Computed values

| Formula | System | Theory | Remark | ΔE_B(In 3d) with respect to the pristine-film In average [eV] |
|---|---|---|---|---|
| amorphous In-Ga oxide (In:Ga = 2:1) | In atom (neighbours O at 2.07, 2.10, 2.18, 2.24 and 2.26 Å; nearest metal Ga at 3.08 Å; 3.68 Å from the defect) at interstitial H (charge +1; as a hydroxyl; nearest metals Ga at 2.3 Å, Ga at 2.5 Å, In at 2.7 Å, In at 3.1 Å and In at 3.3 Å) | r2SCAN ΔSCF | not checked against measurements; a learned potential made the glass; includes a lasting rearrangement of the glass; without the cell's charged background, about 0.2 eV higher per unit of positive charge | 0.45 |